First-principles data

Task: estimate the r2SCAN with spin–orbit coupling result for MnTi2S6 (C2/m).
Answer: magnetic anisotropy energy density 0.019 MJ/m³ and magnetocrystalline anisotropy energy 0.021 meV per magnetic atom

Q: What does r2SCAN meta-GGA give for the 193Ir Mössbauer spectrum of CuIrF6 (P-1)?
A: The quadrupole splitting ΔEQ of Ir is -4.48 mm/s, the Vzz at the Ir nucleus is -28.6 ×10²¹ V/m² and the quadrupole asymmetry parameter for iridium is 0.30.

Q: What does r2SCAN with spin–orbit coupling give for TaMnNiPt (Pmmm)?
A: The Pt orbital moment for magnetization along the b axis is 0.013 Bohr magnetons.

Q: What does r2SCAN meta-GGA give for Sc₃OsZn₂ (Cmmm)?
A: The Vzz at the Os nucleus is -13.4 ×10²¹ V/m², the quadrupole asymmetry parameter for osmium is 0.87, the absolute value of the nuclear quadrupole coupling constant of osmium is 280 MHz and the frequency of the uppermost Os NQR line is 156 MHz.

Q: What does r2SCAN meta-GGA give for LaAgAu (Immm)?
A: The Vzz at the Au nucleus is 31.3 ×10²¹ V/m², the quadrupole asymmetry parameter for gold is 0.09, the absolute value of the nuclear quadrupole coupling constant of gold is 414 MHz and the frequency of the uppermost Au NQR line is 207 MHz.

Q: What does HSE06 hybrid DFT give for Sn on Ga's site next to a vacancy of O in beta-Ga2O3 (C2/m) (remark: Sn_Ga–v_O(+3) is lower with its parts further apart)?
A: The M_tot (q = +3) is 0 Bohr magnetons.

Q: What does r2SCAN meta-GGA give for MgHf₂Zn₆ (P6/mmm)?
A: The Vzz at the Mg nucleus is -0.84 ×10²¹ V/m², the quadrupole asymmetry parameter for magnesium is 0.00, the absolute value of the nuclear quadrupole coupling constant of magnesium is 4.06 MHz, the frequency of the uppermost Mg NQR line is 1.22 MHz, the Vzz at the Hf nucleus is -24.0 ×10²¹ V/m² and the quadrupole asymmetry parameter for hafnium is 0.00.

Q: What does r2SCAN meta-GGA give for the 193Ir Mössbauer parameters of SrLaIr₄ (F-43m)?
A: The quadrupole splitting ΔEQ of Ir is -3.49 mm/s, the Vzz at the Ir nucleus is -22.7 ×10²¹ V/m² and the quadrupole asymmetry parameter for iridium is 0.00.